[HLE16] Rb2SrZn2S4 in C2/m (remark: doubtful): hole eff. mass (directional harmonic avg.) = 1.477 m0
[LDA] Cs₂HfBr₅I in I4mm, tetragonal: hole eff. mass (directional harmonic avg.) = 0.906 m0
[r²SCAN] AlGaSeSTe in Cc, monoclinic (remark: doubtful): hole eff. mass (directional harmonic avg.) = 1.633 m0
[rVV10] ScTl₅S₄ (scandium thallium sulfide) in C2/m, monoclinic, 2D slab, 2 layers (remark: doubtful: the cells may differ in a second way, such as a distortion that only some of them made, so their differences needn't come from the stated change): hole eff. mass (directional harmonic avg.) = 0.376 m0
[r2SCAN+SOC] Mo₃S₅Te in Cm, monoclinic: hole eff. mass (directional harmonic avg.) = 0.941 m0
[PBEsol] KTlCdSiS₄ in I222, orthorhombic: hole eff. mass (directional harmonic avg.) = 1.394 m0
[vdW-DF3-opt1] Ca₂PbI₆ (calcium lead iodide) in P-31m, trigonal, 2D slab, 1 layer: hole eff. mass (directional harmonic avg.) = 1.406 m0
[PBEsol] Cd₈TeSe₄S₃ in Cm, monoclinic: hole eff. mass (directional harmonic avg.) = 0.201 m0, alloy formation enthalpy from the Pmc21 parent compounds Cd₂SeS and Cd₂TeSe = 10.72 meV per atom